DFT results

| Crystal | System | Theory | Remark | Result |
|---|---|---|---|---|
| 5L-WSe₂ (AbA BcB CaC AbA BcB) | sites lettered from the bottom, anions in capitals | rev-vdW-DF2 with spin-orbit coupling | not checked against measurements | V_2 − V_1 (mean electrostatic potential at each layer's atoms, layers numbered from the bottom) -42.3 mV; V_3 − V_2 (mean electrostatic potential at each layer's atoms, layers numbered from the bottom) -52.8 mV; V_4 − V_3 (mean electrostatic potential at each layer's atoms, layers numbered from the bottom) -53.1 mV; V_5 − V_4 (mean electrostatic potential at each layer's atoms, layers numbered from the bottom) -61.3 mV |
| a 4-layer stack of BN in Ab Ca Ac Cb stacking | sites lettered from the bottom, anions in capitals | optB86b-vdW | not checked against measurements | V_2 − V_1 (mean electrostatic potential at each layer's atoms, layers numbered from the bottom) -114.7 mV; V_3 − V_2 (mean electrostatic potential at each layer's atoms, layers numbered from the bottom) 0.0 mV; V_4 − V_3 (mean electrostatic potential at each layer's atoms, layers numbered from the bottom) 114.7 mV |
| 4-monolayer-thick WS₂ nanosheet in an AbA-BcB-AbA-BaB arrangement | sites lettered from the bottom, anions in capitals | rev-vdW-DF2 | not checked against measurements | V_2 − V_1 (mean electrostatic potential at each layer's atoms, layers numbered from the bottom) -51.4 mV; V_3 − V_2 (mean electrostatic potential at each layer's atoms, layers numbered from the bottom) 59.8 mV; V_4 − V_3 (mean electrostatic potential at each layer's atoms, layers numbered from the bottom) -8.3 mV |
| 5-layer stack of MoS2 in AbA CaC AbA CaC AcA stacking | sites lettered from the bottom, anions in capitals | rev-vdW-DF2 | not checked against measurements | V_2 − V_1 (mean electrostatic potential at each layer's atoms, layers numbered from the bottom) 70.1 mV; V_3 − V_2 (mean electrostatic potential at each layer's atoms, layers numbered from the bottom) -60.2 mV; V_4 − V_3 (mean electrostatic potential at each layer's atoms, layers numbered from the bottom) 60.0 mV; V_5 − V_4 (mean electrostatic potential at each layer's atoms, layers numbered from the bottom) -9.0 mV |